Calculated properties

second transition state in the aqueous cleavage of the Si-Br bond of Si(SiH3)3-Br (a cluster model of silicon after a halogen's etch) by acid hydrolysis with H3O⁺, 6 further explicit waters, etchant at 1 mol/L, associative path; at this point: Si-Br breaks and H transfer; ωB97M-V/SMD//B3LYP-D4; WBI(Si–Br_leaving) 0.22; IAO partial charge of the central Si 0.36 e; leaving-bromine IAO charge -0.71 e